Simulation summary

GaN (0001) growth surface, 2×2, with N adatoms and H surface coverage, neutral Ge atom on Ga's site, surface cell area 1.05 nm² by r²SCAN+rVV10 (remark: this method missed its lab check; the polar slab has an unscreened field) -> segregation energy from the fifth atomic layer to the top atomic layer (a covered site) (negative if favourable) -0.55 eV, segregation energy from the fifth atomic layer to the top atomic layer (a site that bears an adatom) (negative if favourable) -0.53 eV, segregation energy from the fifth atomic layer to the third atomic layer (negative if favourable) -0.27 eV